Simulation summary

Ga2AlAsSe3 (Cm) was studied in r2SCAN meta-GGA, where its enthalpy of formation equals -0.71 eV per atom.
A neutral Cu vacancy in Cu3TaTe4 (P-43m) (Cu-rich) was studied in r2SCAN+rVV10, where its energy of formation equals 0.97 eV.
CdCu₂S₃SeSn (Cm) was studied in r2SCAN meta-GGA, where its magnetization M equals 0.00 μ_B/atom.
Bi2W3O10(TeO3)2 (C2/c) was studied in evGW0 from r2SCAN, where its lowest direct quasiparticle bandgap at the evGW₀ level equals 4.81 eV.
Within RPBE, a (10-14) slab of CaN₂Nb (R-3m) is found to have an adsorption energy of intact NH₃ (RPBE) of -0.38 eV.
Within r2SCAN+rVV10, a (021) slab of O₅SrV₂ (Pmmn) is found to have a surface energy γ of 1.01 J m⁻².
Within r2SCAN meta-GGA, Co2Al3 (I4/mmm) is found to have a mean energy for a set of vacant lattice sites of 1.25 eV.
AsPb₃Zr₅ (P6₃/mcm) was studied in r2SCAN meta-GGA, where its ρ equals 9.56 g/cm^3, its energy relative to competing phases equals -53 meV/atom, its E_coh equals 5.08 eV per atom and its total density of states (TDOS) at EF equals 0.44 per eV per atom.
Within r2SCAN, against HSE06's band edges, interstitial Cl in In3GaO6 (R-3) is found to have a donor ionisation energy (EC − ED) of 0.83 eV and a distance of the deepest charge transition level from the closer band edge of 0.83 eV.
Within r2SCAN meta-GGA, S₃Zr₂ (Fddd) is found to have a magnetization M of 0.00 μ_B/atom.
Mg₈N₆Zn (P6₃/mcm) was studied in the study of doping limits (r2SCAN, against HSE06's band edges), where its upper limit of the Fermi level under n-type doping, measured down from the CBM equals -0.32 eV, its p-type doping limit relative to the valence band maximum equals 0.19 eV and its larger of the n-type and p-type doping limits equals 0.19 eV.
Ca₂NbNdO₆ (P2₁/c) was studied in r2SCAN meta-GGA (remark: 4f moments left out), where its magnetization M equals 0.00 μ_B/atom.
Within the study of adsorption in HSE06 (starting from r2SCAN's structures), the (010) surface of Zr2CuGe4 (Cmcm) (slab: large) is found to have a ΔE_ads(OH) at the HSE06 level of -0.089 eV.
Within HSE06+D3, Cd₂Hg₂MgTe₅ (I-4m2) is found to have a calculated energy gap of 1.16 eV.
Within r2SCAN meta-GGA, Ga₃Ni₂ (P-3m1) is found to have a rigidity modulus of 77 GPa and a Young's modulus (Y) of 196 GPa.
C₃Hf₂Nb₂ (R-3m) was studied in DFT (PBEsol), where its enthalpy of formation equals -0.80 eV per atom.
Hf₃N₄Y (P6₃/mmc) was studied in r2SCAN meta-GGA, where its bulk modulus equals 242 GPa.
AuGeTe (P-3m1) was studied in r2SCAN+rVV10, where its calculated energy gap equals 0.00 eV.
A (210) slab of AsCu₃S₂Se₂ (C2) was studied in r2SCAN meta-GGA, where its surface energy γ equals 0.31 J m⁻².
Within DFT (PBEsol), a (010) slab of Ge₂Pt (Pnnm) is found to have a workfunction of 4.61 eV.
LaNiSb2 (P4/nmm) was studied in r2SCAN meta-GGA, where its enthalpy of formation equals -0.85 eV per atom.
Ge₂MgNiO₆ (R3) was studied in r2SCAN+U, where its ρ equals 5.57 g/cm^3 and its energy relative to competing phases equals 16 meV/atom.
Within PBE0, pyrochlore Ge₂O₇Y₂ is found to have a magnetization M of 0.00 μ_B/atom.
Nb4Au (R-3m) was studied in r2SCAN meta-GGA (remark: the magnetic order is undecided), where its magnetization M equals 0.08 μ_B/atom.